Computed values

r2SCAN+SOC gives a neutral Cu vacancy in AgCu2Al4 (R-3m) (28-atom cell) a DOS within ~0.4 eV of E$_{F}$ of 0.288 states/eV per atom.
N12 gives Zr$_{2}$In (Cmcm) a DOS within ~0.4 eV of E$_{F}$ of 1.031 states/eV per atom.